TiGaSbO6 (space group P-31c)
functional: r2SCAN+rVV10
formation energy: -2.30 eV per atom